Crystal & Space group & Functional & Result \\
\hline
Ag5Au5Ga2 & C2/m & r2SCAN & density of states at the Fermi level with spin-orbit coupling 0.27 per eV per atom \\
monoclinic CrFeTe4 & P2/m, no. 10 & r2SCAN+rVV10 & density of states at the Fermi level with spin-orbit coupling 0.34 per eV per atom \\
monoclinic BiSn2Y6Te3 & C2/m, no. 12 & r2SCAN+rVV10 & density of states at the Fermi level with spin-orbit coupling 0.21 per eV per atom \\
orthorhombic Bi3La & Cmcm, no. 63 & r2SCAN+rVV10 & density of states at the Fermi level with spin-orbit coupling 0.50 per eV per atom \\
Sc3HfZr4 & Pmm2 & r2SCAN & density of states at the Fermi level with spin-orbit coupling 1.10 per eV per atom; atomisation energy per atom including spin-orbit effects 5.00 eV per atom \\
monoclinic K5TeO6 & C2/m, no. 12 & r2SCAN & density of states at the Fermi level with spin-orbit coupling 0.74 per eV per atom \\
Sr2CuAu3Ga4 & P-4m2 & r2SCAN & density of states at the Fermi level with spin-orbit coupling 0.43 per eV per atom \\
orthorhombic BiY5 & Cmmm, no. 65 & r2SCAN & density of states at the Fermi level with spin-orbit coupling 0.82 per eV per atom \\
Sc3RuPt2 & P-3m1 & r2SCAN & density of states at the Fermi level with spin-orbit coupling 0.62 per eV per atom; atomisation energy per atom including spin-orbit effects 5.82 eV per atom \\
orthorhombic W5VTa6 & Immm, no. 71 & r2SCAN & density of states at the Fermi level with spin-orbit coupling 0.66 per eV per atom; atomisation energy per atom including spin-orbit effects 7.40 eV per atom \\
orthorhombic AuRhLa2 & Amm2, no. 38 & r2SCAN & density of states at the Fermi level with spin-orbit coupling 0.59 per eV per atom \\
PtCu2Au & Pmmm & r2SCAN & density of states at the Fermi level with spin-orbit coupling 0.30 per eV per atom \\
monoclinic PtCaP2 & P2/m, no. 10 & r2SCAN & density of states at the Fermi level with spin-orbit coupling 0.08 per eV per atom; atomisation energy per atom including spin-orbit effects 4.51 eV per atom \\
tetragonal Ga7AuCa2 & P-4m2, no. 115 & r2SCAN & density of states at the Fermi level with spin-orbit coupling 0.21 per eV per atom \\
BaPt2Zn & R-3m & r2SCAN & density of states at the Fermi level with spin-orbit coupling 0.53 per eV per atom \\
rhombohedral PtPd6Ni2Ca3 & R-3m, no. 166 & r2SCAN & density of states at the Fermi level with spin-orbit coupling 0.53 per eV per atom \\
tetragonal Zn5Cu2Pt & I4/mmm, no. 139 & r2SCAN & density of states at the Fermi level with spin-orbit coupling 0.25 per eV per atom; atomisation energy per atom including spin-orbit effects 2.78 eV per atom \\
orthorhombic ZnIrY2 & Amm2, no. 38 & r2SCAN & density of states at the Fermi level with spin-orbit coupling 0.65 per eV per atom; atomisation energy per atom including spin-orbit effects 4.66 eV per atom \\
tetragonal Al2Cu2PdFeHf2 & P-4m2, no. 115 & r2SCAN & density of states at the Fermi level with spin-orbit coupling 0.49 per eV per atom \\
tetragonal Sr8Sb5Te & I-4, no. 82 & r2SCAN+rVV10 & density of states at the Fermi level with spin-orbit coupling 0.40 per eV per atom \\
tetragonal Sn2PtNiMg2Li2 & P-4m2, no. 115 & r2SCAN & density of states at the Fermi level with spin-orbit coupling 0.29 per eV per atom \\
orthorhombic Sn3Rh4Ca2 & Cmce, no. 64 & r2SCAN & density of states at the Fermi level with spin-orbit coupling 0.40 per eV per atom \\
orthorhombic SnPdTb & Pnma, no. 62 & r2SCAN & density of states at the Fermi level with spin-orbit coupling 0.45 per eV per atom \\
rhombohedral Ta3URb2O12 & R-3m, no. 166 & r2SCAN & density of states at the Fermi level with spin-orbit coupling 0.39 per eV per atom \\